Computed values

Calculations on Pt<sub>2</sub>CuAl (space group #123) with PET-OMAD-S (machine-learned potential) yield a G<sub>VRH</sub> of 84.88 GPa, an E<sub>VRH</sub> of 222.9 GPa, a stiffness matrix element C11 of 306.0 GPa, a stiffness matrix element C12 of 141.4 GPa, a stiffness matrix element C13 of 159.3 GPa and a stiffness matrix element C33 of 259.0 GPa.
With PET-OMAD-S (machine-learned potential), we obtain for BaCaW<sub>2</sub>O<sub>8</sub> (space group #82) a G<sub>VRH</sub> of 26.99 GPa, an E<sub>VRH</sub> of 71.61 GPa, a maximum phonon frequency at Γ (simulation cell) of 911.9 cm^-1, an E<sub>mix</sub> (ref. BaWO<sub>4</sub> and CaWO<sub>4</sub>, both I41/a) of 32.43 meV/atom, a VRH Poisson's ratio of 0.327 and a polycrystalline P-wave velocity of 4.067 km s⁻¹.
With PET-OMat-S (machine-learned potential), we obtain for BeCd<sub>3</sub>Se<sub>2</sub>Te<sub>2</sub> (space group #35) a G<sub>VRH</sub> of 16.89 GPa, an E<sub>VRH</sub> of 44.87 GPa, a VRH Poisson's ratio of 0.329, a polycrystalline P-wave velocity of 3.503 km s⁻¹, a shear sound speed (polycrystalline) of 1.770 km s⁻¹ and a θ<sub>D</sub> from elastic constants of 191.8 K.
With PET-OMat-S (machine-learned potential), we obtain for Sr2CaMg6Sb6 (space group P-31m) a G<sub>VRH</sub> of 24.71 GPa, an E<sub>VRH</sub> of 60.75 GPa, a maximum phonon frequency at Γ (simulation cell) of 243.8 cm^-1, an E<sub>mix</sub> (ref. CaMg<sub>2</sub>Sb<sub>2</sub> and SrMg<sub>2</sub>Sb<sub>2</sub>, both P-3m1) of 3.274 meV/atom, a VRH Poisson's ratio of 0.229 and a polycrystalline P-wave velocity of 4.192 km s⁻¹.
With PET-MAD-S 1.6 (machine-learned potential), we obtain for Sr2Cd2SiGe (space group P4mm) a G<sub>VRH</sub> of 31.91 GPa, an E<sub>VRH</sub> of 78.23 GPa, a stiffness matrix element C11 of 90.02 GPa, a stiffness matrix element C12 of 19.32 GPa, a stiffness matrix element C13 of 32.12 GPa and a stiffness matrix element C33 of 80.71 GPa.
With PET-MAD-S 1.6 (machine-learned potential), we obtain for Li<sub>2</sub>InAlS<sub>4</sub> (space group #121) a G<sub>VRH</sub> of 21.90 GPa, an E<sub>VRH</sub> of 56.82 GPa, a stiffness matrix element C11 of 69.42 GPa, a stiffness matrix element C12 of 47.91 GPa, a stiffness matrix element C13 of 33.36 GPa and a stiffness matrix element C33 of 58.27 GPa.
With GFN1-xTB (tight binding), we obtain for In6NP2As3 (space group P3m1) a G<sub>VRH</sub> of 16.29 GPa, an E<sub>VRH</sub> of 44.69 GPa, a stiffness matrix element C11 of 83.64 GPa, a stiffness matrix element C12 of 45.79 GPa, a stiffness matrix element C13 of 41.84 GPa and a stiffness matrix element C33 of 95.57 GPa.
With HSE06+D3(BJ), we obtain for H4SnP2F2 (space group C2/m) (remark: doubtful: the cell is unstable against strain in DFT) a G<sub>VRH</sub> of 8.97 GPa, an E<sub>VRH</sub> of 23.53 GPa and a VRH Poisson's ratio of 0.312.